Calculated properties

Sr2Pt2Al (C2/c) by r2SCAN => E_f -0.98 eV/atom
D022 niobium trialuminide by r2SCAN+rVV10 => E_f -0.48 eV/atom
Ba4Zr3TiO12 (Im-3m) by r2SCAN => E_f -3.54 eV/atom
Bi3SbTe6 (R3m) by r2SCAN+D4 => E_f -0.23 eV/atom
NbRu2Pt (P4/mmm) by r2SCAN+rVV10 => E_f -0.44 eV/atom
lithium strontium hexafluoroaluminate (P-31c) by r2SCAN => E_f -3.87 eV/atom
Hf3CuGa3 (C2/m) by r2SCAN+rVV10 => E_f -0.54 eV/atom
La2CuIn3 (P3m1) by r2SCAN => E_f -0.58 eV/atom
Bi3TeS6 (P21/m) by r2SCAN+rVV10 => E_f -0.32 eV/atom
Hg3BeTe4 (I-42m) by r2SCAN+rVV10 => E_f -0.23 eV/atom
iseite (Mn2Mo3O8) by r2SCAN => E_f -2.10 eV/atom
MgZn7Sn8As16 (I-4) by HSEsol => E_f -0.26 eV/atom